DFT-PBEsol predicts that neutral N_i in chromium dinitride (CrN2) (P-6m2) (36-atom host supercell) (remark: doubtful: the moment doesn't fit the electron count, so bands are partly filled on this k-mesh) has a total spin magnetic moment of the cell of 0.852 Bohr magnetons and a maximum local spin moment of 0.135 Bohr magnetons.
HISS predicts that a sheet of Zr2SeTe3 (P-3m1) (1 layer) has an IP of 5.28 eV.
CHGNet 0.3.0 (machine-learned potential) gives the (010) surface plane of Pb5SnS6 (C2/m) (d_slab = 18.7 Å) a specific surface energy of 0.18 J/m^2.
SevenNet-l3i5 (machine-learned potential) gives PtPd3Cu3 (R-3) an incompressibility of 185 GPa.
HSE06+D3 gives a two-dimensional crystal of Y2GeCl2 (R-3m) (thickness 1 layer) a mean distance to the closest neighbouring atom of 2.822 Å, a thickness d from the bottommost to the topmost atom of 6.338 Å and a lattice constant a of 4.062 Å.
HISS predicts that a sheet of SnGeIn4Te8 (C2/m) (2 layers) has a computed minimum direct band gap of 0.952 eV.
DFT-r2SCAN gives Ca3Zn3Cd (Imm2) a density of states within about 0.4 eV of the Fermi energy of 0.641 states/eV per atom, a Hill-averaged shear modulus GH of 17.37 GPa, a polycrystalline Young's modulus (Hill) of 44.95 GPa, a formation energy referenced to the Immm phases of Ca3Zn4 and Ca3Cd4 of 20.01 meV/atom, a ν_VRH of 0.294 and a polycrystalline longitudinal sound velocity of 3.849 km s⁻¹.
rVV10 predicts that neutral v_S (site 1 of 2) in ordered PbS0.75Se0.25 (Pmm2) (32-atom host supercell) has a mean outward NN displacement Δr around the defect of -0.073 Å and a maximum host-atom displacement Δr_max of 0.350 Å.